Calculated properties

1. monoclinic Sr₂Ca₂IrO₆ (space group C2, #5): DFT-r2SCAN elastic constant C44 43.4 GPa, elastic constant C55 57.8 GPa, elastic constant C66 56.7 GPa, elastic constant C15 31.4 GPa, elastic constant C25 -15.5 GPa, elastic constant C35 20.9 GPa
2. CaAgSnTe3 (space group P21/m): r²SCAN+rVV10 plasma frequency ω_p 2.13 eV, rms band velocity at the Fermi level 3.41 ×10⁵ m/s, figure of merit ρ_0λ 39.9 ×10⁻¹⁶ Ω m², lowest Drude plasma frequency 1.23 eV, largest intraband plasma frequency 3.15 eV, ρλ along the most favorable axis 19.2 ×10⁻¹⁶ Ω m²
3. tetragonal Y₂IrAl₄Ge₂ (space group I4/mmm, #139): DFT-r2SCAN calculated E_gap 0.0 eV
4. CaLaZn3 (space group Cmcm): DFT-r2SCAN plasma frequency ω_p 3.02 eV, rms band velocity at the Fermi level 3.15 ×10⁵ m/s, figure of merit ρ_0λ 18.8 ×10⁻¹⁶ Ω m², lowest Drude plasma frequency 2.12 eV, largest intraband plasma frequency 3.88 eV, ρλ along the most favorable axis 11.6 ×10⁻¹⁶ Ω m²
5. Pb2Mn3(HPO4)2(PO4)2 (space group P21/c): r²SCAN+U shifted to the HSE06 gap direct absorption edge (α = 1 μm⁻¹) 4.85 eV, calculated onset energy in excess of the band gap E_g 0.09 eV, direct absorption edge (α = 10 μm⁻¹) 6.26 eV, α at 589 nm (direct transitions only) 0.00 per μm, theoretical maximum power conversion efficiency of a 0.5 μm thick solar cell from direct absorption 0.0 %
6. orthorhombic Rb₂NaCoF₆ (space group Immm, #71): r²SCAN+U shear modulus 22.6 GPa, E-modulus 58.8 GPa, Poisson's ratio 0.30, ρ_calc 4.11 g cm⁻³, bulk modulus 48.5 GPa, universal elastic anisotropy (A_U) 0.90
7. SrRu2P2 (space group I4/mmm): DFT-r2SCAN number of electrons in occupied 4d states per Ru atom 7.6, occupied Ru 4d band centre relative to E_F -2.99 eV, number of electrons in occupied 3p states per P atom 3.6, occupied P 3p band centre relative to E_F -4.52 eV
8. triclinic C₁₁H₁₁N₃O₂S (space group P-1, #2): r²SCAN+rVV10 elastic constant C45 0.7 GPa, elastic constant C46 -0.2 GPa, elastic constant C56 1.5 GPa
9. monoclinic KFePO₄ (space group P2₁/c, #14): r²SCAN+U shifted to the HSE06 gap direct absorption edge (α = 1 μm⁻¹) 4.37 eV, calculated onset energy in excess of the band gap E_g 0.62 eV, direct absorption edge (α = 10 μm⁻¹) 5.96 eV, α at 589 nm (direct transitions only) 0.00 per μm, theoretical maximum power conversion efficiency of a 0.5 μm thick solar cell from direct absorption 0.0 %
10. rhombohedral TlMoCl₆ (space group R-3m, #166): r²SCAN+U+rVV10 number of electrons in occupied 6s states per Tl atom 2.0, VBM-referenced center of mass of the occupied Tl 6s partial DOS -3.27 eV, number of electrons in occupied 6p states per Tl atom 0.7, number of electrons in occupied 4d states per Mo atom 4.4, number of electrons in occupied 3p states per Cl atom 5.3, VBM-referenced center of mass of the occupied Cl 3p partial DOS -2.35 eV
11. monoclinic C₁₄H₁₄O₄ (space group P2₁, #4): r²SCAN+rVV10 hole effective mass along a 1.5 m_e, b-axis hole effective mass 4.3 m_e
12. orthorhombic La₅ScZn₆ (space group Immm, #71): DFT-r2SCAN elastic constant C44 32.3 GPa, elastic constant C55 12.7 GPa, elastic constant C66 33.4 GPa